DFT results

[HSE06+D3] C8H4N2S2 (P21/c) (remark: doubtful): electron effective mass = 3.43 m_e
[HISS] Bi2LaO4Cl (P4/mmm): electron effective mass = 0.30 m_e